We ran DFT (PBEsol) on In2GaP2Sb (space group No. 8) and found that its polycrystalline shear modulus in the Voigt-Reuss-Hill approximation is 31.14 GPa, its Young's modulus (Voigt–Reuss–Hill average) is 79.71 GPa, its Voigt-Reuss-Hill Poisson ratio ν_VRH is 0.280, its empirically estimated Vickers hardness is 4.702 GPa, its longitudinal acoustic velocity (polycrystalline average) is 4.466 km s⁻¹ and its transverse sound velocity vt of the polycrystalline aggregate is 2.469 km s⁻¹.
When a neutral Zr-on-Au antisite in ZrAuInSn (space group Pmmm) (32-atom cell) is calculated with DFT (r2SCAN), the electronic density of states near the Fermi level (within about 0.4 eV) is 0.443 states/eV per atom.
We ran SevenNet-l3i5 (machine-learned potential) on a neutral O interstitial in In6Ga2N5As3 (space group No. 156) (48-atom supercell, elemental reference states) (remark: doubtful: the cells may differ in a second way, such as a distortion that only some of them made, so their differences needn't come from the stated change) and found that its energy of formation is -2.81 eV.
When Hf2TlC MAX phase is calculated with r2SCAN+SOC (remark: doubtful: it includes the strain energy of another functional's geometry), the formation enthalpy is -0.77 eV per atom.
When WFe2Ni (100) (space group No. 119) (7.2-Å-thick slab) is calculated with SOGGA, the electronic density of states near the Fermi level (within about 0.2 eV) is 1.121 states/eV per atom, the spin polarization near the Fermi level is -33.17 % and the largest on-site spin moment is 2.702 μB.
We ran DFT (r2SCAN) on a neutral Ti-on-Ni antisite in Ti3Ni4Si4 (space group C2/m) (33-atom cell) and found that its mean outward relaxation of the nearest neighbours around the defect is 0.052 Å and its maximum change in position of a host atom is 0.209 Å.
When HfCoZn (space group No. 11) is calculated with PET-OMat-S (machine-learned potential), the atomic volume is 15.1 A^3/atom.
When the (101) surface of Ba5CaMg4 (space group P4/mmm) (16.7 Å film) is calculated with hybrid DFT (HSE06), the electronic density of states near the Fermi level (within about 0.2 eV) is 0.994 states/eV per atom.
We ran MACE-MPA-0 (machine-learned potential) on the (001) surface of beta-PbO2 (space group P42/mnm) (8.5 Å film) and found that its surface energy σ is 1.22 J m⁻².
When the (100) surface of Ta8W (space group I4/mmm) (4.9 Å film) is calculated with EAM (force field), the surface energy σ is 2.35 J m⁻².
We ran DFT (r2SCAN) on Rb2TiCl4Br2 (space group I4/mmm) and found that its theoretical energy band gap is 2.04 eV.
We ran hybrid DFT (HSE06) on Au2Cu (001) (space group No. 139) (5.5-Å-thick slab) (remark: doubtful) and found that its workfunction is 4.77 eV.